{"formula": "Sb solute in Cu at T = 300 °C", "xc": "PBEsol", "solute-vacancy binding energy [eV]": 0.471, "exchange barrier [eV]": 0.455}